First-principles data

## VSn2F6 (C2/m, No. 12)
r2SCAN+U+rVV10 results
electron band mass: 0.85 m0

## BaPdAl (P4/nmm)
r2SCAN+rVV10 results
B_0: 19 GPa

## TaCs2Br2Cl4 (I4/mmm, No. 139)
HSE06 results
computed minimum direct band gap: 1.19 eV

## SrMgPd2Si2 (P-3m1)
r2SCAN results
CIELAB lightness: 82
colour parameter a*: -1
color parameter b*: 34
C* value in CIELAB color space: 34

## SOCl2 (thionyl dichloride) (P21/c, No. 14)
r2SCAN+rVV10 shifted to the HSE06 gap results
direct absorption onset at α = 1 μm⁻¹: 4.85 eV
computed offset of the absorption onset above the band gap: 0.00 eV
direct absorption onset at α = 10 μm⁻¹: 4.90 eV
direct absorption coefficient at 589 nm: 0.00 per μm
photovoltaic efficiency limit of a 0.5 μm film from direct optical transitions: 0.0 %

## CeSi (cerium monosilicide) (Pnma, No. 62)
r2SCAN results
Ce 5d orbital occupancy per atom: 2.3
DOS-weighted average of E − E_F over occupied Ce 5d states: -2.04 eV
Ce 4f orbital occupancy per atom: 1.1
DOS-weighted average of E − E_F over occupied Ce 4f states: -0.36 eV
Si 3p orbital occupancy per atom: 2.8
DOS-weighted average of E − E_F over occupied Si 3p states: -2.78 eV

## C8H18N2O4 (P-1, No. 2)
r2SCAN+rVV10 results
bulk modulus divided by modulus of rigidity: 2.06
longitudinal speed of sound: 4.50 km s⁻¹
shear wave velocity: 2.44 km s⁻¹
average elastic wave velocity v_m: 2.73 km s⁻¹
T_Debye: 412 K
minimum lattice thermal conductivity: 1.3 W/mK

## K3Pa2PuSe6 (C2/m)
r2SCAN+rVV10 results
formation energy: -1.66 eV atom⁻¹